When a neutral vacant Ni site (VNi) (site 2 of 2) in Pd2Ni2AgIn5 (P3m1) (30 atoms per supercell, pure elements as reference) is calculated with r2SCAN+rVV10, the E_form is 0.4 eV.

When Sr2Ca6Ir (Fm-3m) is calculated with HSE06, the electronic density of states near the Fermi level (within about 0.4 eV) is 0.757 states/eV per atom.

When neutral antisite P on the Co sublattice (PCo) in LiCoPO4 (C2/c) (42 atoms per supercell, pure elements as reference) is calculated with r2SCAN, the E_form is 3.8 eV.

We ran rev-vdW-DF2 on LiH3S2 (C2/m) (remark: doubtful) and found that its harmonic mean of the directional hole effective masses is 1.342 m₀.

We ran r2SCAN on a Si atom occupying an Al lattice site (SiAl) (next to 4 As) in Ga2Al4N3As3 (P3m1) (1 out of 12) and found that its substitutional energy is 1.1 eV.

We ran HSEsol on LaInAl (Pnma) and found that its electronic density of states near the Fermi level (within about 0.4 eV) is 0.558 states/eV per atom.

We ran N12 on a neutral vacant Y site (VY) in YSc4AlN6 (Pmm2) (48-atom host supercell) (remark: doubtful: the moment doesn't fit the electron count, so bands are partly filled on this k-mesh) and found that its theoretical largest Eg near the Fermi energy is 0.213 eV and its theoretical energy gap between occupied and unoccupied states is 0.000 eV.

When a neutral vacant Pd site (VPd) (site 3 of 5) in WPd12Sn3 (P4/mmm) (32-atom host supercell) is calculated with r2SCAN, the average outward breathing displacement of the defect's nearest neighbours is -0.019 Å and the largest displacement magnitude among host-lattice atoms is 0.048 Å.

We ran PBEsol on a Fe atom occupying an Au lattice site (FeAu) in Sr2CoAuN (P4/mmm) (1 out of 6) and found that its substitutional energy is 3.6 eV.

We ran r2SCAN+rVV10 on the (110) surface of half-Heusler TiNiGe (F-43m) (11.9 Å slab) and found that its theoretical band-gap energy is 0.3 eV.

We ran r2SCAN+rVV10 on the (101) surface of Fe5CoNi4 (P4/m) (8.9 Å slab) and found that its electronic density of states near the Fermi level (within about 0.2 eV) is 0.706 states/eV per atom, its DOS spin polarization near EF is -59.11 % and its maximum spin magnetic moment on a single atom is 3.215 Bohr magnetons.

We ran HSE06 on a C atom occupying a N lattice site (CN) (next to 6 Al) in YSc2Al3N6 (P-3m1) (1 out of 24) and found that its theoretical largest Eg near the Fermi energy is 0.869 eV, its theoretical energy gap between occupied and unoccupied states is 0.869 eV, its net spin magnetic moment per cell is 1 Bohr magnetons and its maximum spin magnetic moment on a single atom is 0.310 Bohr magnetons.